Q: What does DD-RSH-CAM with spin-orbit coupling give for argutite (germanium oxide)?
A: The calculated bandgap difference (lowest direct − fundamental, DD-RSH-CAM) is 0.00 eV.

Q: What does DD-RSH-CAM with spin-orbit coupling give for CuAlS2 in P-4m2?
A: The calculated bandgap difference (lowest direct − fundamental, DD-RSH-CAM) is 0.00 eV.

Task: estimate the DD-RSH-CAM with spin-orbit coupling result for TiNBr in P4/nmm.
Answer: calculated bandgap difference (lowest direct − fundamental, DD-RSH-CAM) 0.00 eV

Q: What does DD-RSH-CAM with spin-orbit coupling give for Sr$_2$AuScO$_4$ in No. 140?
A: The calculated bandgap difference (lowest direct − fundamental, DD-RSH-CAM) is 0.06 eV.

Q: What does DD-RSH-CAM with spin-orbit coupling give for ZnBeS$_2$ in No. 115?
A: The calculated bandgap difference (lowest direct − fundamental, DD-RSH-CAM) is 0.05 eV.

Q: What does DD-RSH-CAM with spin-orbit coupling give for InGeSiAs in Pmn21?
A: The calculated bandgap difference (lowest direct − fundamental, DD-RSH-CAM) is 0.13 eV.

Task: estimate the DD-RSH-CAM with spin-orbit coupling result for 4H-ZnS in P63mc.
Answer: calculated bandgap difference (lowest direct − fundamental, DD-RSH-CAM) 0.00 eV

Q: What does DD-RSH-CAM with spin-orbit coupling give for Li2MgSe2 in P3m1?
A: The calculated bandgap difference (lowest direct − fundamental, DD-RSH-CAM) is 0.00 eV.

Q: What does DD-RSH-CAM with spin-orbit coupling give for MgInAlS$_4$ in No. 82?
A: The calculated bandgap difference (lowest direct − fundamental, DD-RSH-CAM) is 0.12 eV.

Task: estimate the DD-RSH-CAM with spin-orbit coupling result for Ba$_2$MoO$_5$ in No. 99.
Answer: calculated bandgap difference (lowest direct − fundamental, DD-RSH-CAM) 0.08 eV

Task: estimate the DD-RSH-CAM result for wurtzite beryllia in No. 186.
Answer: calculated bandgap difference (lowest direct − fundamental, DD-RSH-CAM) 0.00 eV

Q: What does DD-RSH-CAM with spin-orbit coupling give for Zn2HfTiN4 in Pc?
A: The calculated bandgap difference (lowest direct − fundamental, DD-RSH-CAM) is 0.58 eV.